DFT results

With DFT (PBEsol), we obtain for SnP (I4mm) a density ρ of 5.742 g/cc, an average nearest-neighbor distance of 2.615 Å, a length of lattice vector a of 3.823 Å, a unit cell dimension c of 5.923 Å and a minimum pair distance r_min around Sn sites of 2.615 Å. Measurements on it find a density of 5.68 g/cm³ (GeP type, tetragonal, high-pressure phase quenched to ambient, powder X-ray diffraction) and a = 3.831, c = 5.963 Å (GeP type, tetragonal, high-pressure phase quenched to ambient, powder X-ray diffraction).
With DFT (PBE), we obtain for LaLuAl2O6 (P-3m1) a density ρ of 6.079 g/cc, an average nearest-neighbor distance of 1.956 Å and a length of lattice vector a of 3.574 Å.